DFT results

We ran PBEsol + Boltzmann transport with a constant relaxation time on Ru5 Si3 [Pbam, no. 55] (r2SCAN structure, axes c < a < b) (remark: the same calculation in r2SCAN missed its lab check on Hall coefficients for a constant mean free path; the mean Hall coefficient's sign depends on the scattering that is assumed; so anisotropic that a polycrystal's value can lie far from the mean) and found that its low-field ordinary Hall constant at 295 K for a field applied along the a direction (positive if hole-like) is -0.624 ×10⁻¹⁰ m³/C, its low-field Hall coefficient R$_{0}$ for H ∥ b at T = 295 K is 1.19 ×10⁻¹⁰ m³/C, its ordinary Hall coefficient R$_{0}$ in the low-field limit (T = 295 K, H ∥ c, negative for electrons) is -0.823 ×10⁻¹⁰ m³/C and its directionally averaged low-field Hall coefficient R$_{0}$ at T = 295 K is -0.087 ×10⁻¹⁰ m³/C.